With r2SCAN meta-GGA, we obtain for Cu3BSe4 (space group I-42m, No. 121) a shear modulus of 29 GPa and a Young's modulus of 79 GPa.
With r2SCAN+D4, we obtain for As2SeS2 (space group R-3m, No. 166) a shear modulus of 24 GPa and a Young's modulus of 60 GPa.
Calculations on Sr2CuAl7 (space group P-4m2, No. 115) with r2SCAN+rVV10 yield a shear modulus of 36 GPa and a Young's modulus of 91 GPa.
Calculations on Na2Sn(SO4)2 (space group R-3m, No. 166) with r2SCAN meta-GGA yield a shear modulus of 15 GPa and a Young's modulus of 40 GPa.
With r2SCAN meta-GGA, we obtain for Li4Ag4In (space group P-3m1) a shear modulus of 14 GPa and a Young's modulus of 39 GPa.
With r2SCAN meta-GGA, we obtain for Pd6CuGa2 (space group P42/mnm, No. 136) a shear modulus of 44 GPa and a Young's modulus of 121 GPa.
Calculations on Hf2NbAl (space group Cmcm) with r2SCAN meta-GGA yield a shear modulus of 52 GPa and a Young's modulus of 137 GPa.
With r2SCAN meta-GGA, we obtain for SmRhH3 (space group Cmcm, No. 63) a shear modulus of 58 GPa and a Young's modulus of 147 GPa.
Calculations on Fe15RuP64 (space group C2) with r2SCAN meta-GGA yield a shear modulus of 130 GPa and a Young's modulus of 301 GPa.
With r2SCAN+rVV10, we obtain for chalcopyrite AgGaTe2 a shear modulus of 17 GPa and a Young's modulus of 47 GPa.
With r2SCAN meta-GGA, we obtain for MgZr2Ag (space group P4mm) a shear modulus of 37 GPa and a Young's modulus of 97 GPa.
With r2SCAN meta-GGA, we obtain for MgPt5Ge (space group P4/mmm) a shear modulus of 79 GPa and a Young's modulus of 209 GPa.
With DFT (PBEsol), we obtain for LiLa8Hf15Ir16 (space group P-4m2, No. 115) a shear modulus of 27 GPa and a Young's modulus of 75 GPa.
With r2SCAN+rVV10, we obtain for La2AlSb4 (space group P-4m2, No. 115) a shear modulus of 34 GPa and a Young's modulus of 85 GPa.
Calculations on Y2O2(O2) (space group C2/m, No. 12) with r2SCAN+rVV10 yield a shear modulus of 45 GPa and a Young's modulus of 123 GPa.
Calculations on Ti4TaIr3 (space group Im-3m, No. 229) with r2SCAN meta-GGA yield a shear modulus of 81 GPa and a Young's modulus of 216 GPa.